At the r²SCAN level, LiMgSb (space group P4/nmm) shows a DOS within ~0.2 eV of EF of 0.131 states/eV per atom, a Hill shear modulus of 28.35 GPa, a VRH Young's modulus of 69.64 GPa, an elastic tensor component C11 of 87.74 GPa, an elastic tensor component C12 of 24.36 GPa and an elastic tensor component C13 of 21.40 GPa.

At the GGA-PBEsol level, LiAsSe₂ (space group R3̄m) shows a lowest zone-center optical phonon frequency (negative if imaginary) of 56.59 1/cm.

At the MACE-MPA-0 (machine-learned potential) level, SrMgCuP2 (space group P3m1) shows a Hill shear modulus of 32.75 GPa, a VRH Young's modulus of 81.72 GPa, an elastic tensor component C11 of 90.21 GPa, an elastic tensor component C12 of 34.50 GPa, an elastic tensor component C13 of 31.00 GPa and an elastic tensor component C33 of 114.2 GPa.

According to GGA-PBE, Pb₃S₂Se (space group P3̄m1) (remark: doubtful) has an electron effective mass m* of 0.15 m_0.